DFT results

Crystal  Case  Theory  Remark  Desorption energy of the etch product [eV]
fluorinated monoclinic ZrO2(-111), with 18.0 F per nm²  reaction Zr(hfac)3* + F* → Zr vacancy + ZrF(hfac)3(g) at a top Zr atom (originally bonded to 6 F; already out on the surface, 6.4 Å from its lattice site), in a rebuilt form of the surface, 1.33 nm² cell  ωB97M-V//r2SCAN+rVV10  not checked against measurements; crowded by its periodic images; the surface has many rebuilt forms, and lower ones may exist; the surface is metastable, as it has a lower form  3.34
GaF3(01-12) slab at its fivefold-coordinated site  reaction Ga(THF)* + 3 F* → Ga vacancy + GaF3(THF)(g) at a top Ga atom (originally bonded to 5 F), 2.01 nm² cell  rev-vdW-DF2//r2SCAN+rVV10  not checked against measurements  4.07
β-ZrF4(100) + 1 ZrF4 unit  reaction Zr(acnac)* + 3 F* → ZrF3(acnac)(g) (acnac = 4-iminopent-2-en-2-olate) at the added Zr atom (originally bonded to 6 F), 1.54 nm² cell  HSE06-D3(BJ)//r2SCAN+rVV10  not checked against measurements  2.28
α-AlF3(11-20) surface  reaction AlI3* → Al vacancy + AlI3(g) at a top Al atom (originally bonded to 5 F), 1.39 nm² cell  ωB97M-V//r2SCAN+rVV10  not checked against measurements; a state may be metastable  2.56
LaCl3(10-10)  reaction La(HCOO)2* + Cl* → La vacancy + LaCl(HCOO)2(g) at a top La atom (originally bonded to 8 Cl), 1.96 nm² cell  RPBE//r2SCAN+rVV10  not checked against measurements  2.10
β-ZrF4(100) surface  reaction Zr(OH)2* + 2 F* → Zr vacancy + ZrF2(OH)2(g) at a top Zr atom (originally bonded to 6 F), 1.54 nm² cell  RPBE//r2SCAN+rVV10  not checked against measurements  1.08